Task: estimate the HSE06+D3 result for C14H10 (space group P21) (at 3 GPa).
Answer: maximum distance from H to its first-shell neighbors 1.083 Å and relative change in volume ΔV/V_0 -15.23 %

Q: What does HSE06+D3 give for C10H10O4S2 (space group P-1) (at 4 GPa)?
A: The maximum distance from H to its first-shell neighbors is 1.091 Å and the relative change in volume ΔV/V_0 is -15.57 %.

Q: What does HSE06+D3 give for C6H18SSi2 (space group C2/c) (at 8 GPa)?
A: The maximum distance from H to its first-shell neighbors is 1.086 Å and the relative change in volume ΔV/V_0 is -28.40 %.

Task: estimate the HSE06+D3 result for C8H8N4O2 (space group P2_1/c) (at 0.5 GPa).
Answer: maximum distance from H to its first-shell neighbors 1.093 Å and relative change in volume ΔV/V_0 -2.976 %

Q: What does r2SCAN+D3(BJ) give for C4H3BrN2 (space group P2_1/c) (at 2 GPa)?
A: The maximum distance from H to its first-shell neighbors is 1.085 Å and the relative change in volume ΔV/V_0 is -11.30 %.

Task: estimate the HSE06+D3 result for C4H6O2 (space group Fdd2) (at 2 GPa).
Answer: maximum distance from H to its first-shell neighbors 1.092 Å and relative change in volume ΔV/V_0 -9.542 %

Task: estimate the r2SCAN+D3(BJ) result for C7H5Br2NO2 (space group P-1) (-2% uniaxial strain along [001]).
Answer: maximum distance from H to its first-shell neighbors 1.088 Å

Task: estimate the r2SCAN+D3(BJ) result for C17H22B10 (space group P-1) (at 4 GPa).
Answer: maximum distance from H to its first-shell neighbors 1.181 Å and relative change in volume ΔV/V_0 -16.14 %

Q: What does r2SCAN+D3(BJ) give for C2H6N10O2 (space group P-1) (at 6 GPa)?
A: The maximum distance from H to its first-shell neighbors is 1.053 Å and the relative change in volume ΔV/V_0 is -14.87 %.

Q: What does r2SCAN+D3(BJ) give for C4H5BrN2O (space group P-1) (at 1 GPa)?
A: The maximum distance from H to its first-shell neighbors is 1.092 Å and the relative change in volume ΔV/V_0 is -6.864 %.

Q: What does r2SCAN+D3(BJ) give for C22H10Cl4N2 (space group P-1) (at 1 GPa)?
A: The maximum distance from H to its first-shell neighbors is 1.085 Å and the relative change in volume ΔV/V_0 is -6.674 %.

Task: estimate the HSE06+D3 result for C20H16Br2 (space group P-1) (+0.8% isotropic strain within the (001) plane).
Answer: maximum distance from H to its first-shell neighbors 1.085 Å and perpendicular strain ε_⊥ along the (001) normal -0.568 %

Task: estimate the HSE06+D3 result for C26H16O2 (space group P2_1/c) (at 0.5 GPa).
Answer: maximum distance from H to its first-shell neighbors 1.084 Å and relative change in volume ΔV/V_0 -4.317 %

Q: What does r2SCAN+D3(BJ) give for C6H8As2 (space group P2_1/c) (at 8 GPa)?
A: The maximum distance from H to its first-shell neighbors is 1.088 Å and the relative change in volume ΔV/V_0 is -23.83 %.

Task: estimate the DFT (r2SCAN) result for C4H12I4N2 (space group P-1) (at 8 GPa).
Answer: maximum distance from H to its first-shell neighbors 1.089 Å and relative change in volume ΔV/V_0 -27.01 %

Task: estimate the rVV10 result for C11H17NO3 (space group P1) (+1.5% strain applied along the [001] axis).
Answer: maximum distance from H to its first-shell neighbors 1.105 Å and average transverse strain -0.518 %

Q: What does HSE06+D3 give for C7H4Cl2O (space group P2_1) (-3% isotropic strain within the (001) plane)?
A: The maximum distance from H to its first-shell neighbors is 1.105 Å and the perpendicular strain ε_⊥ along the (001) normal is 4.162 %.

Q: What does HSE06+D3 give for C14H6Mn2O6 (space group P-1) (at 3 GPa)?
A: The maximum distance from H to its first-shell neighbors is 1.075 Å and the relative change in volume ΔV/V_0 is -15.10 %.

Q: What does r2SCAN+D3(BJ) give for C2H5Cl (space group P21/c) (at 3 GPa)?
A: The maximum distance from H to its first-shell neighbors is 1.088 Å and the relative change in volume ΔV/V_0 is -17.16 %.

Task: estimate the HSE06+D3 result for C7H8N4S (space group P2_1) (-1% isotropic strain within the (001) plane).
Answer: maximum distance from H to its first-shell neighbors 1.092 Å

Q: What does HSE06+D3 give for C4H2N4S4 (space group C2/c) (at 6 GPa)?
A: The maximum distance from H to its first-shell neighbors is 1.080 Å and the relative change in volume ΔV/V_0 is -23.09 %.

Q: What does HSE06+D3 give for C30H18 (space group C2/c) (at 6 GPa)?
A: The maximum distance from H to its first-shell neighbors is 1.080 Å and the relative change in volume ΔV/V_0 is -20.94 %.

Q: What does r2SCAN+D3(BJ) give for C10H12N2O8S2 (space group P-1) (at 1.5 GPa)?
A: The maximum distance from H to its first-shell neighbors is 1.080 Å and the relative change in volume ΔV/V_0 is -7.127 %.

Q: What does r2SCAN+D3(BJ) give for C4H5N3O2 (space group P1) (at 4.5 GPa)?
A: The maximum distance from H to its first-shell neighbors is 1.084 Å and the relative change in volume ΔV/V_0 is -15.74 %.

Task: estimate the HSE06+D3 result for C10H14O4Pt (space group P-1) (at 1.5 GPa).
Answer: maximum distance from H to its first-shell neighbors 1.092 Å and relative change in volume ΔV/V_0 -8.887 %

Task: estimate the DFT (r2SCAN) result for C4H4As8 (space group P2_1/c) (at 12 GPa).
Answer: maximum distance from H to its first-shell neighbors 1.083 Å and relative change in volume ΔV/V_0 -29.88 %

Q: What does r2SCAN+D3(BJ) give for C2H6Cl5TaTe (space group Cmc21) (at 2 GPa)?
A: The maximum distance from H to its first-shell neighbors is 1.086 Å and the relative change in volume ΔV/V_0 is -11.19 %.

Q: What does HSE06+D3 give for C6H3F3 (space group C2/c) (at 2 GPa)?
A: The maximum distance from H to its first-shell neighbors is 1.078 Å and the relative change in volume ΔV/V_0 is -12.27 %.

Task: estimate the HSE06+D3 result for C3H3N7S3 (space group P-1).
Answer: maximum distance from H to its first-shell neighbors 1.090 Å

Task: estimate the HSE06+D3 result for C6H16O14 (space group P-1) (at 2 GPa).
Answer: maximum distance from H to its first-shell neighbors 1.007 Å and relative change in volume ΔV/V_0 -5.159 %

Task: estimate the r2SCAN+rVV10 result for C6H6Cl6FeO9Ru2 (space group P-1).
Answer: maximum distance from H to its first-shell neighbors 0.991 Å

Task: estimate the r2SCAN+D3(BJ) result for C10H6As4O4 (space group Fmmm).
Answer: maximum distance from H to its first-shell neighbors 1.076 Å